## PbTe8Se7O32 [P1]
r2SCANh results
ΔHf: -0.87 eV per atom

## SnGe2O6 [C2/c], interstitial Ga
r2SCAN, against HSE06's band edges results
deepest defect transition level, from the nearer of the VBM and CBM: 1.74 eV

## Cu8NiV7O32 [Cm]
r2SCAN+U+rVV10 results
volume: 10.5 A^3/atom

## Ti3P-type Ta3Si
PBEsol results
ΔHf: -0.47 eV per atom
experiment: formation enthalpy = -36.9 kcal/mol (298 K)